Computed values

formula	system	theory	⟨q_Bader⟩ over 2 Zr atoms at 3.4 Å from the defect centre [e]	⟨q_Bader⟩ over 3 Zr atoms at 3.5 Å from the defect centre [e]	Bader charge of one O atom 3.6 Å from the defect center [e]	Bader charge of one O atom 3.7 Å from the defect center [e]	Bader charge of one Zr atom 3.7 Å from the defect center [e]
m-zirconium dioxide	Ga at the Zr position, charge state -1	r2SCAN	2.66	2.67	-1.30	-1.30	2.66